formula, space group, case, theory, result
GaBrI₂, P1̄, at 4 GPa, HSE06+D3, lowest ω_opt(Γ) (< 0 if imaginary) 36.43 1/cm
hexagonal palladium monotelluride, -, -0.75% uniaxial strain along [0001], PET-OMat-S (machine-learned potential), lowest ω_opt(Γ) (< 0 if imaginary) 66.98 1/cm
Ti-Co-Ni-Al compound TiCoNiAl, F4̄3m, -, GGA-PBEsol, Debye temperature ΘD from the average sound velocity 476.4 K
Mg₃Hg₂Te₅ (magnesium mercury telluride), R3m, at 4 GPa, GGA-PBEsol, calculated direct band gap 0.639 eV